Simulation summary

Calculations on CoCu2Ga (P4mm) (on the lattice of CoCu2Al) with GGA-PBEsol yield a density of states within about 0.2 eV of the Fermi level of 0.531 states/eV per atom, a mean Fermi velocity of 3.760 10⁵ m/s, a spin polarisation near the Fermi level of 9.49 % and a largest spin moment on one atom of 0.266 μB. Calculations on orthorhombic AgCoGe$_2$ (Pmn2$_1$) with GGA-PBE yield a volume of 16.8 Å³/atom. With GGA-PBE, we obtain for monoclinic GeO$_4$Si (P2$_1$) (at 3 GPa) a theoretical band gap of 4.22 eV. With PBE+U, we obtain for EuSn2Ge3 (Pbcm) a volume of 26.5 Å³/atom. With HSE, we obtain for monoclinic Hf$_2$O$_8$TiZr (P2) a theoretical band gap of 4.50 eV. Calculations on tetragonal AgLi$_5$O$_2$S (P4/mmm) (+1.5% uniaxial strain along [100]) with GGA-PBEsol yield a volume of 13.0 Å³/atom. Calculations on tetragonal N$_8$Si$_5$Zr (I-4) (+0.75% biaxial strain in the (001) plane) with GFN1-xTB (tight binding) (remark: doubtful) yield a hole mass (harmonic mean over directions) of 3.209 m_e. With MACE-MPA-0 (machine-learned potential), we obtain for tetragonal ClCsI$_2$Sn (P4/mmm) (at 1 GPa) a volume of 42.5 Å³/atom. Calculations on orthorhombic O$_4$ScTa (Cmc2$_1$) with PW91 (remark: doubtful: it includes the strain energy of another functional's geometry) yield an energy of formation of -3.21 eV/atom. With LDA, we obtain for orthorhombic BaO$_6$Ru$_2$Sr (Amm2) (-0.5% biaxial strain in the (010) plane) a density of states within about 0.2 eV of the Fermi level of 0.580 states/eV per atom. Calculations on orthorhombic C$_2$In$_2$Mn$_3$Ru$_3$ (Pmmm) with GGA-PBEsol (remark: not the ground state) yield a density of 9.448 g/cm³, a mean distance to the nearest neighbour of 2.138 Å, a lattice constant a of 3.886 Å, a lattice constant b of 4.022 Å and a lattice constant c of 8.116 Å. Calculations on cubic LaMg$_3$ (Fm-3m) with PBEsol+SOC yield a density of states within about 0.2 eV of the Fermi level of 0.541 states/eV per atom and a mean Fermi velocity of 5.212 10⁵ m/s.